Calculated properties

r2SCAN with HSE06 band edges predicts that Nb replacing Zr in orthorhombic strontium hexafluorozirconate (space group Cmme) (optimal growth conditions for forming the defect) has a formation energy with Fermi level at valence band top (charge +1) of -5.36 eV, a formation energy with Fermi level at valence band top (charge 0) of 0.42 eV and a formation energy with Fermi level at valence band top (charge -1) of 7.58 eV. r2SCAN+rVV10 with HSE06 band edges gives interstitial S in GeSeS (space group P21/c) (in the growth that favours it most) a formation energy with Fermi level at valence band top (charge +2) of 0.42 eV. r2SCAN with HSE06 band edges predicts that interstitial O in α-Ga4GeO8 (space group C2/m) (in the growth that favours it most) has a formation energy with Fermi level at valence band top (charge +2) of 1.10 eV. r2SCAN with HSE06 band edges gives Si on Al's site in α-AlF3 (space group R-3c) (in the growth that favours it most) a formation energy with Fermi level at valence band top (charge +1) of -5.57 eV, a formation energy with Fermi level at valence band top (charge 0) of 3.94 eV and a formation energy with Fermi level at valence band top (charge -1) of 12.08 eV.